Calculated properties

When Ni(111) on CaF2(110) (fluorite structure) is calculated with r2SCAN+rVV10, the separation between the metal and substrate slabs is 2.28 Å. When Sb(0001) deposited on β-gallia-structured Al2O3(100) is calculated with r2SCAN+rVV10, the separation between the metal and substrate slabs is 3.48 Å. When Pb(111) on LiTaO3(11−20) (lithium niobate structure) is calculated with r2SCAN+rVV10, the separation between the metal and substrate slabs is 2.42 Å. When Cu(001) on Sr-ended SrSnO3(010) (orthorhombic perovskite structure) is calculated with r2SCAN+rVV10, the separation between the metal and substrate slabs is 2.33 Å.